Calculated properties

Crystal & Symmetry & Case & Functional & Substitutional energy [eV] \\
\hline
Sc4In3N7 & Imm2 & Al substituting for In (site 3 of 3), 1 in 6 & r2SCAN & -2.4 \\